DFT results

HgxZn1−xSe (x = 0.5625)/HgxZn1−xSe (x = 0.4375) heterostructure, pseudomorphic on InP(001) by HSE06 + spin-orbit coupling -> band offset CBM(Hg0.4375Zn0.5625Se) − CBM(Hg0.5625Zn0.4375Se) 0.209 eV, band offset VBM(Hg0.5625Zn0.4375Se) − VBM(Hg0.4375Zn0.5625Se) 0.087 eV, computed energy gap of Hg0.5625Zn0.4375Se 0.690 eV, computed energy gap of Hg0.4375Zn0.5625Se 0.986 eV
Na(110) on CoSi2(110) (fluorite structure) by r2SCAN+rVV10 -> ideal work of separation 1.56 J/m2, adhesion work (no more than twice the surface energy of the metal) 0.53 J/m2, θ_c 0 °, vertical distance across the interface 2.16 Å
film of Pt(111) on ZnWO4(010) by r2SCAN+rVV10 with HSE06 band edges -> Φ_Bn 1.32 eV
rhombohedral KNdS2(10-14)/tetragonal InGaAs2(100) [zincblende (110)] heterostructure by r2SCAN+rVV10 with HSE06 band edges (remark: 4f levels left out) -> band offset VBM(KNdS2) − VBM(InGaAs2) -1.69 eV, band offset CBM(KNdS2) − CBM(InGaAs2) 0.83 eV
film of ErSi on 3C-SiC(001) by r2SCAN with HSE06 band edges (remark: this method failed its lab check; 4f levels left out) -> Φ_Bn 0.60 eV, Φ_Bp 1.62 eV
tetragonal BaNb7O9(001) on top of hexagonal Zn(0001) by r2SCAN+rVV10 -> ideal work of separation 0.94 J/m2, minimum interfacial distance 2.39 Å, contact potential difference Φ(BaNb7O9) − Φ(Zn) -1.18 eV
chalcopyrite AgInTe2(110) on top of cubic GaN(110) by r2SCAN+rVV10 -> ideal work of separation 0.86 J/m2, minimum interfacial distance 2.22 Å, interfacial dipole -0.12 eV
bilayer NaI(H2O)2 by r2SCAN+rVV10 (remark: this method failed a lab check: normal stiffness) -> normal stiffness K_n 54.5 GPa/nm
NbCrN on AlGaAs2(110) by r2SCAN -> interfacial energy per unit area (γ_int) 0.44 J/m2
cubic C(110) on top of c-BN(110) by r2SCAN+rVV10 -> work of separation W_sep 7.44 J/m2, minimum distance across the interface 1.53 Å, interfacial dipole 0.83 eV
tetragonal Zr3GeO8(101) on top of fcc Au(111) by r2SCAN+rVV10 (remark: an idealized interface; this method failed its lab check) -> ion-clamped inverse interfacial capacitance C_i⁻¹ 2.4 m²/F, EOT adder in the frozen-ion approximation 0.8 Å
D03 LaMg3(100) on top of tetragonal Bi2O2Se(112) by r2SCAN+rVV10 (remark: this method failed a lab check: work of separation) -> ideal work of separation 2.29 J/m2